Formula	Symmetry	System	Theory	Result
KBrCl2	R-3m	[1-100]–[0001] shear strain: +4.5%	DFT (r2SCAN)	minimum optical phonon frequency ω_min at the Γ point (imaginary modes negative) 81.90 cm-1; orientationally averaged electronic relative permittivity εr,∞ 2.509; zero-frequency electronic refractive index (directional average) 1.584
B8 MgTe	-	-3% biaxial strain parallel to (11-20)	AM05	ΔE vs. the undeformed cell 13.38 meV/atom; average of the two in-plane principal stresses (tension taken as positive) -2.782 GPa